Compound; Case; Method; Remark; Shortest bond length P-In [Å]; Longest bond length P-In [Å]; Bond length P-N (to the adsorbate) [Å]
bare InP(110); "surface P atom (bonded to 3 In, and to N of the adsorbate; 0.3 Å below the adsorbate-free surface's top heavy atom) beside reacted Sn(NMe2)4 (split into C6H18N3Sn (on In) and C2H6N (on P)), coverage 0.68 per nm²"; r²SCAN+rVV10; other products may be lower; 2.54; 2.58; 1.73